Calculated properties

- bare NiSi(010), in the setting Pnma, whose b is the shortest axis, surface Ni atom (bonded to 4 Si, and to N of the adsorbate; 0.1 Å above the adsorbate-free surface's top heavy atom) beside intact adsorbed benzotriazole, coverage 0.89 per nm²: r²SCAN+rVV10 (remark: the thin slab distorts; the surface is metastable, as it has a lower form) smallest bond length d(Ni–Si) 2.25 Å, maximum Ni–Si bond length 2.37 Å, length of the Ni-N bond to the adsorbed species 2.13 Å